Q: What does r²SCAN give for NaCu₂(SeO₄)₂(OH)₂ (C2/m, no. 12)?
A: The number of electrons in occupied 3d states per Cu atom is 9.1, the Cu 3d-band center vs. VBM (occupied states) is -2.53 eV, the number of electrons in occupied 1s states per H atom is 0.3, the H 1s-band center vs. VBM (occupied states) is -6.81 eV, the number of electrons in occupied 4p states per Se atom is 1.4 and the Se 4p-band center vs. VBM (occupied states) is -6.39 eV.